Computed values

Within a fit to the RPA's screening (on r2SCAN's bands), perovskite NaSbO3 (Pnma) is found to have a reciprocal screening length of 1.39 Å⁻¹.

Within a fit to the RPA's screening (on r2SCAN's bands), Al$_2$O(P$_2$O$_7$) (Imm2, No. 44) is found to have a reciprocal screening length of 1.25 Å⁻¹.